Crystal & Functional & Remark & Barrier for descending the step by exchange, from its upper edge [eV] & Ehrlich-Schwoebel barrier by exchange (descent saddle less terrace saddle) [eV] \\
\hline
lone iridium adatom at a B step on Ir(111) whose edge has tin in every second site & GGA-PBEsol & the same calculation in r2SCAN+rVV10 missed its lab check on barriers; the adatom is metastable, as it's lower once it enters or rearranges the surface; the added element's arrangement is assumed & 0.401 & -0.002 \\